First-principles data

formula & space group & theory & result \\
\hline
In2 Sc1 Ti1 & P4/mmm, No. 123 & r2SCAN & E_f -0.40 eV/atom \\
Cu1 Tb1 Zn1 & Pnma, No. 62 & PBE & G 17.1 GPa \\
Ga1 Li5 O4 & P-42m, No. 111 & r2SCANh & magnetic moment per atom 0.00 Bohr magnetons per atom \\
Al5 Ni1 Si1 Y1 & R3m, No. 160 & PBE & E_f -0.32 eV/atom \\
Co1 Mn1 O4 & I4_1md, No. 109 & r2SCAN+U & E_f -1.33 eV/atom \\
Ge2 Te1 & P-3m1, No. 164 & r2SCAN+rVV10 & density ρ 5.74 g/cm3; formation energy with respect to competing phases 90 meV/atom; atomization energy per atom 3.50 eV/atom; density of states at the Fermi level 0.10 per eV per atom \\
O5 Pb3 Si1 & R3, No. 146 & r2SCAN+rVV10 & density ρ 8.62 g/cm3; formation energy with respect to competing phases 58 meV/atom; atomization energy per atom 5.00 eV/atom \\
Li2Co3MnO6 & C2/m & r2SCAN+U & E_f -1.68 eV/atom \\
Ba2ZnBiN & P21/m & r2SCAN+rVV10 & E_f -0.72 eV/atom \\
Bi1 Ce1 Pd2 Sb1 & P4/nmm, No. 129 & r2SCAN & volume 23.8 Å3/atom \\
LiCa2Ga & Fm-3m & r2SCAN & density ρ 2.50 g/cm3; formation energy with respect to competing phases -4 meV/atom; atomization energy per atom 2.46 eV/atom; density of states at the Fermi level 0.54 per eV per atom \\
Mg4 N7 S4 Sm5 & P4/mmm, No. 123 & r2SCAN+rVV10 & density ρ 5.29 g/cm3; formation energy with respect to competing phases 57 meV/atom \\